Simulation summary

HSE06 predicts that a Hf interstitial defect (Hf$_\text{i}$) in baddeleyite (zirconium(IV) oxide) (in the lowest form on its migration path) (remark: a rival form or path lies close; not checked against measurements) has a relaxation volume ΔV$_{rel}$ of the +2 charge state, Fermi energy at the valence band edge of 15.7 Å3 and a V$_{rel}$ (q = +2, E$_{F}$ = CBM) of 14.5 Å3. DD-r²SCAN gives Nb on Hf's site next to a vacancy of O in monoclinic HfO2 (P21/c) (in its lowest form at each charge) (remark: not checked against measurements) a relaxation volume ΔV$_{rel}$ of the -1 charge state, Fermi energy at the valence band edge of 1.4 Å3 and a V$_{rel}$ (q = -1, E$_{F}$ = CBM) of 0.2 Å3. PBEsol gives interstitial B in zinc-blende ZnS (F-43m) (in the lowest form on its migration path) (remark: a rival form or path lies close; not checked against measurements) a relaxation volume ΔV$_{rel}$ of the -1 charge state, Fermi energy at the valence band edge of 15.9 Å3 and a V$_{rel}$ (q = -1, E$_{F}$ = CBM) of 7.2 Å3. PBEsol gives the vacancy-S pair (V$_\text{O}$–S$_\text{O}$) in C-type yttrium sesquioxide (in the lowest form on its migration path) (remark: a rival form or path lies close; not checked against measurements) a relaxation volume ΔV$_{rel}$ of the +2 charge state, Fermi energy at the valence band edge of 10.4 Å3 and a V$_{rel}$ (q = +2, E$_{F}$ = CBM) of 18.6 Å3. r²SCAN predicts that Ga on Al's site next to Si on Al's site in theta-Al2O3 (C2/m) (in its lowest form at each charge) (remark: not checked against measurements) has a relaxation volume ΔV$_{rel}$ of the +1 charge state, Fermi energy at the valence band edge of 0.5 Å3, a V$_{rel}$ (q = +1, E$_{F}$ = CBM) of 7.7 Å3, a formation energy shift per percent of tensile biaxial (001) strain, q = +1, at E$_{F}$ = E$_{V}$ of -20 meV/% and a rate of change of formation energy with axial tensile strain, stress applied along [100] only, charge +1, electron chemical potential at the valence band maximum of -13 meV/%. r²SCAN predicts that the Ti-La pair (Ti$_\text{Hf}$–La$_\text{Hf}$) in zircon-type hafnium(IV) silicate (in its lowest form at each charge) (remark: not checked against measurements) has a defect relaxation volume for q = 0 of 12.0 Å3. HSE06 predicts that a Zr interstitial defect (Zr$_\text{i}$) in hexagonal germanium(IV) oxide (in the lowest form on its migration path) (remark: a rival form or path lies close; not checked against measurements) has a relaxation volume ΔV$_{rel}$ of the +4 charge state, Fermi energy at the valence band edge of -16.5 Å3 and a V$_{rel}$ (q = +4, E$_{F}$ = CBM) of 19.4 Å3. r²SCAN gives a zinc divacancy (V$_\text{Zn}$–V$_\text{Zn}$) in zinc telluride (F$\bar{4}$3m, no. 216) (in its lowest form at each charge) (remark: the pair may not be bound; not checked against measurements) a relaxation volume ΔV$_{rel}$ of the -4 charge state, Fermi energy at the valence band edge of -26.4 Å3, a V$_{rel}$ (q = -4, E$_{F}$ = CBM) of -91.1 Å3, a minimum dE_f/dε over defect orientations for biaxial tensile strain in the (001) plane, q = -4, E$_{F}$ at the VBM of 70 meV/%, a maximum dE_f/dε over defect orientations for biaxial tensile strain in the (001) plane, q = -4, E$_{F}$ at the VBM of 85 meV/%, a lowest slope of formation energy vs. tensile strain among defect orientations, uniaxial stress along [110], charge -4, Fermi level at the valence band maximum of 35 meV/% and a formation energy change per unit tensile strain under [110] uniaxial stress, highest value over orientations, q = -4, E$_{F}$ at the valence band maximum of 48 meV/%. HSE06 predicts that N on C's site next to Sc on Si's site in 4H-SiC (P63mc) (in its lowest form at each charge) (remark: not checked against measurements) has a defect relaxation volume for q = 0 of 6.4 Å3, a strain derivative of the formation energy in charge state 0 under tensile biaxial strain in the (001) plane of -234 meV/%, a strain derivative of the defect formation energy for uniaxial stress along [100] (tensile strain positive), charge state 0, minimum over defect orientations of -108 meV/% and a strain sensitivity of the defect formation energy under [100] uniaxial tensile stress, signed maximum over orientations (q = 0) of -61 meV/%. DD-r²SCAN gives the vacancy-Ca pair (V$_\text{N}$–Ca$_\text{Ga}$) in wurtzite gallium mononitride (in its lowest form at each charge) (remark: not checked against measurements) a relaxation volume ΔV$_{rel}$ of the +2 charge state, Fermi energy at the valence band edge of 14.4 Å3, a V$_{rel}$ (q = +2, E$_{F}$ = CBM) of 26.4 Å3, a formation energy shift per percent of tensile biaxial (001) strain, q = +2, at E$_{F}$ = E$_{V}$ of -384 meV/%, a lowest slope of formation energy vs. tensile strain among defect orientations, uniaxial stress along [100], charge +2, Fermi level at the valence band maximum of -134 meV/% and a formation energy change per unit tensile strain under [100] uniaxial stress, highest value over orientations, q = +2, E$_{F}$ at the valence band maximum of -127 meV/%. HSE06 gives Sc on Mg's site next to Ti on Mg's site in MgO (Fm-3m) (in its lowest form at each charge) (remark: not checked against measurements) a relaxation volume ΔV$_{rel}$ of the +1 charge state, Fermi energy at the valence band edge of 7.2 Å3 and a V$_{rel}$ (q = +1, E$_{F}$ = CBM) of 17.6 Å3. HSE06 predicts that the Ti-F pair (Ti$_\text{Hf}$–F$_\text{O}$) in ordered Hf$_{0.5}$Zr$_{0.5}$O$_{2}$ (Pc, no. 7) (an ordered alloy, in its lowest form at each charge) (remark: not checked against measurements) has a relaxation volume ΔV$_{rel}$ of the +1 charge state, Fermi energy at the valence band edge of -3.5 Å3, a V$_{rel}$ (q = +1, E$_{F}$ = CBM) of -1.8 Å3, a formation energy shift per percent of tensile biaxial (001) strain, q = +1, at E$_{F}$ = E$_{V}$ of 60 meV/% and a rate of change of formation energy with axial tensile strain, stress applied along [100] only, charge +1, electron chemical potential at the valence band maximum of -20 meV/%. HSE06 gives the vacancy-Te pair (V$_\text{As}$–Te$_\text{As}$) in zinc-blende aluminium arsenide (F$\bar{4}$3m, no. 216) (in its lowest form at each charge) (remark: the pair may not be bound; not checked against measurements) a relaxation volume ΔV$_{rel}$ of the +2 charge state, Fermi energy at the valence band edge of 3.6 Å3, a V$_{rel}$ (q = +2, E$_{F}$ = CBM) of -3.3 Å3, a minimum dE_f/dε over defect orientations for biaxial tensile strain in the (001) plane, q = +2, E$_{F}$ at the VBM of -39 meV/%, a maximum dE_f/dε over defect orientations for biaxial tensile strain in the (001) plane, q = +2, E$_{F}$ at the VBM of 25 meV/%, a lowest slope of formation energy vs. tensile strain among defect orientations, uniaxial stress along [110], charge +2, Fermi level at the valence band maximum of -30 meV/% and a formation energy change per unit tensile strain under [110] uniaxial stress, highest value over orientations, q = +2, E$_{F}$ at the valence band maximum of 55 meV/%. HSE06 predicts that the vacancy-C pair (V$_\text{O}$–C$_\text{N}$) in sinoite (disilicon dinitride oxide) (in its lowest form at each charge) (remark: not checked against measurements) has a relaxation volume ΔV$_{rel}$ of the +1 charge state, Fermi energy at the valence band edge of 9.7 Å3, a V$_{rel}$ (q = +1, E$_{F}$ = CBM) of 19.0 Å3, a formation energy shift per percent of tensile biaxial (001) strain, q = +1, at E$_{F}$ = E$_{V}$ of -102 meV/% and a rate of change of formation energy with axial tensile strain, stress applied along [100] only, charge +1, electron chemical potential at the valence band maximum of 52 meV/%. HSE06 gives a silicon–oxygen divacancy (V$_\text{Si}$–V$_\text{O}$) in alpha-quartz silicon(IV) oxide (P3$_{2}$21, no. 154) (in its lowest form at each charge) (remark: depends on the cell's size; not checked against measurements) a relaxation volume ΔV$_{rel}$ of the -1 charge state, Fermi energy at the valence band edge of -23.8 Å3 and a V$_{rel}$ (q = -1, E$_{F}$ = CBM) of -40.7 Å3. DD-r²SCAN gives the F-Na pair (F$_\text{i}$–Na$_\text{Ca}$) in cubic calcium difluoride (in its lowest form at each charge) (remark: not checked against measurements) a defect relaxation volume for q = 0 of 12.4 Å3, a lower bound over defect orientations of the formation energy change per unit tensile biaxial strain in the (001) plane, defect charge 0 of -120 meV/%, a (dE_f/dε_∥)_max over orientations, (001) biaxial strain, tension positive, q = 0 of -77 meV/%, a strain derivative of the defect formation energy for uniaxial stress along [110] (tensile strain positive), charge state 0, minimum over defect orientations of -40 meV/% and a strain sensitivity of the defect formation energy under [110] uniaxial tensile stress, signed maximum over orientations (q = 0) of -15 meV/%. r²SCAN gives Cl interstitial migration in iridium(IV) oxide (P4$_{2}$/mnm, no. 136) (at rest Cl takes a site of O and pushes that atom out, at the highest saddle for diffusion in three dimensions, Cl next to 3 Ir and 6 O, host O displaced off the lattice sites) (remark: rough, from a coarse k-mesh) a relaxation volume of 12.2 Å3. r²SCAN gives the vacancy-O pair (V$_\text{Al}$–O$_\text{i}$) in Al$_{8}$Mo$_{3}$ (C2/m, no. 12) (vacancy on the 4i Al site whose nearest neighbor is Mo at 2.55 Å, cell with β = 101°) a ΔV$_{rel}$, 220-site supercell of -2.0 Å3, a nearest defect atom–Al distance of 1.78 Å and a separation between the O defect and the vacancy center of 1.51 Å. r²SCAN gives Re on Zn's site in wurtzite ZnO (P63mc) (in its lowest form at each charge) (remark: not checked against measurements) a relaxation volume ΔV$_{rel}$ of the +3 charge state, Fermi energy at the valence band edge of 18.6 Å3, a V$_{rel}$ (q = +3, E$_{F}$ = CBM) of 23.5 Å3, a formation energy shift per percent of tensile biaxial (001) strain, q = +3, at E$_{F}$ = E$_{V}$ of -260 meV/% and a rate of change of formation energy with axial tensile strain, stress applied along [100] only, charge +3, electron chemical potential at the valence band maximum of -68 meV/%. r²SCAN predicts that the Si-Mg pair (Si$_\text{Ga}$–Mg$_\text{Ga}$) in zinc-blende gallium monophosphide (F$\bar{4}$3m, no. 216) (in its lowest form at each charge) (remark: not checked against measurements) has a defect relaxation volume for q = 0 of 3.5 Å3, a lower bound over defect orientations of the formation energy change per unit tensile biaxial strain in the (001) plane, defect charge 0 of -30 meV/%, a (dE_f/dε_∥)_max over orientations, (001) biaxial strain, tension positive, q = 0 of -17 meV/%, a strain derivative of the defect formation energy for uniaxial stress along [110] (tensile strain positive), charge state 0, minimum over defect orientations of -18 meV/% and a strain sensitivity of the defect formation energy under [110] uniaxial tensile stress, signed maximum over orientations (q = 0) of -7 meV/%. DD-r²SCAN gives a Pd substitutional on In (Pd$_\text{In}$) in zinc-blende indium monophosphide (F$\bar{4}$3m, no. 216) (in its lowest form at each charge) (remark: the same atoms are lower as another defect; the spin is unsure) a relaxation volume ΔV$_{rel}$ of the +1 charge state, Fermi energy at the valence band edge of -12.1 Å3, a V$_{rel}$ (q = +1, E$_{F}$ = CBM) of 1.9 Å3, a minimum dE_f/dε over defect orientations for biaxial tensile strain in the (001) plane, q = +1, E$_{F}$ at the VBM of -11 meV/%, a maximum dE_f/dε over defect orientations for biaxial tensile strain in the (001) plane, q = +1, E$_{F}$ at the VBM of 79 meV/%, a lowest slope of formation energy vs. tensile strain among defect orientations, uniaxial stress along [110], charge +1, Fermi level at the valence band maximum of -5 meV/% and a formation energy change per unit tensile strain under [110] uniaxial stress, highest value over orientations, q = +1, E$_{F}$ at the valence band maximum of 39 meV/%. HSEsol predicts that a P substitutional on Se (P$_\text{Se}$) in zinc-blende ZnSe (in its lowest form at each charge) (remark: not checked against measurements) has a relaxation volume ΔV$_{rel}$ of the -1 charge state, Fermi energy at the valence band edge of -5.0 Å3, a V$_{rel}$ (q = -1, E$_{F}$ = CBM) of -15.7 Å3, a formation energy shift per percent of tensile biaxial (001) strain, q = -1, at E$_{F}$ = E$_{V}$ of 17 meV/% and a rate of change of formation energy with axial tensile strain, stress applied along [110] only, charge -1, electron chemical potential at the valence band maximum of 9 meV/%. r²SCAN gives a Sb substitutional on Ga (Sb$_\text{Ga}$) in zinc-blende gallium monoarsenide (in its lowest form at each charge) a relaxation volume ΔV$_{rel}$ of the +1 charge state, Fermi energy at the valence band edge of 18.9 Å3, a V$_{rel}$ (q = +1, E$_{F}$ = CBM) of 36.6 Å3, a formation energy shift per percent of tensile biaxial (001) strain, q = +1, at E$_{F}$ = E$_{V}$ of -98 meV/% and a rate of change of formation energy with axial tensile strain, stress applied along [110] only, charge +1, electron chemical potential at the valence band maximum of -48 meV/%. r²SCAN gives sulfur trapped by the aluminum vacancy in titanium trialuminide (I4/mmm, no. 139) (the lowest of the inequivalent Al sites, S next to 4 Ti and 8 Al) (remark: rough, from a coarse k-mesh) a relaxation volume of -3.4 Å3. DD-r²SCAN predicts that Sb on Sn's site next to Zn on Sn's site in rutile SnO2 (P42/mnm) (in its lowest form at each charge) (remark: not checked against measurements) has a relaxation volume ΔV$_{rel}$ of the +1 charge state, Fermi energy at the valence band edge of -0.5 Å3 and a V$_{rel}$ (q = +1, E$_{F}$ = CBM) of 8.1 Å3. r²SCAN predicts that a Br interstitial defect (Br$_\text{i}$) in pentatitanium trisilicide (P6$_{3}$/mcm, no. 193) (most stable site, Br next to 6 Ti) (remark: rough, from a coarse k-mesh) has a relaxation volume of 15.4 Å3. HSE06 predicts that interstitial Ti in cubic BAs (F-43m) (in the lowest form on its migration path) (remark: not checked against measurements) has a relaxation volume ΔV$_{rel}$ of the +1 charge state, Fermi energy at the valence band edge of 17.1 Å3 and a V$_{rel}$ (q = +1, E$_{F}$ = CBM) of 16.0 Å3. r²SCAN predicts that chlorine trapped by the silicon vacancy in trinickel silicide (Pm$\bar{3}$m, no. 221) (Cl next to 12 Ni) (remark: rough, from a coarse k-mesh) has a relaxation volume of 6.4 Å3. HSE06 gives the Zn-C pair (Zn$_\text{Si}$–C$_\text{Si}$) in diamond cubic elemental silicon (Fd$\bar{3}$m, no. 227) (in its lowest form at each charge) a relaxation volume ΔV$_{rel}$ of the -1 charge state, Fermi energy at the valence band edge of -21.6 Å3, a V$_{rel}$ (q = -1, E$_{F}$ = CBM) of -18.8 Å3, a minimum dE_f/dε over defect orientations for biaxial tensile strain in the (001) plane, q = -1, E$_{F}$ at the VBM of 127 meV/%, a maximum dE_f/dε over defect orientations for biaxial tensile strain in the (001) plane, q = -1, E$_{F}$ at the VBM of 186 meV/%, a lowest slope of formation energy vs. tensile strain among defect orientations, uniaxial stress along [110], charge -1, Fermi level at the valence band maximum of 50 meV/% and a formation energy change per unit tensile strain under [110] uniaxial stress, highest value over orientations, q = -1, E$_{F}$ at the valence band maximum of 123 meV/%. HSE06 gives the Zr-N pair (Zr$_\text{La}$–N$_\text{O}$) in A-lanthanum sesquioxide (in its lowest form at each charge) (remark: not checked against measurements) a relaxation volume ΔV$_{rel}$ of the -2 charge state, Fermi energy at the valence band edge of 2.5 Å3, a V$_{rel}$ (q = -2, E$_{F}$ = CBM) of 0.8 Å3, a formation energy shift per percent of tensile biaxial (001) strain, q = -2, at E$_{F}$ = E$_{V}$ of -60 meV/%, a lowest slope of formation energy vs. tensile strain among defect orientations, uniaxial stress along [100], charge -2, Fermi level at the valence band maximum of -79 meV/% and a formation energy change per unit tensile strain under [100] uniaxial stress, highest value over orientations, q = -2, E$_{F}$ at the valence band maximum of 24 meV/%. r²SCAN gives the F-S pair (F$_\text{i}$–S$_\text{Ge}$) in diamond-cubic germanium (in its lowest form at each charge) a relaxation volume ΔV$_{rel}$ of the -1 charge state, Fermi energy at the valence band edge of 12.9 Å3, a V$_{rel}$ (q = -1, E$_{F}$ = CBM) of 5.5 Å3, a minimum dE_f/dε over defect orientations for biaxial tensile strain in the (001) plane, q = -1, E$_{F}$ at the VBM of -97 meV/%, a maximum dE_f/dε over defect orientations for biaxial tensile strain in the (001) plane, q = -1, E$_{F}$ at the VBM of -32 meV/%, a lowest slope of formation energy vs. tensile strain among defect orientations, uniaxial stress along [110], charge -1, Fermi level at the valence band maximum of -74 meV/% and a formation energy change per unit tensile strain under [110] uniaxial stress, highest value over orientations, q = -1, E$_{F}$ at the valence band maximum of 42 meV/%. DD-r²SCAN gives Mg on Sc's site next to a vacancy of O in cubic Sc2O3 (Ia-3) (in its lowest form at each charge) (remark: not checked against measurements) a defect relaxation volume for q = 0 of -1.6 Å3.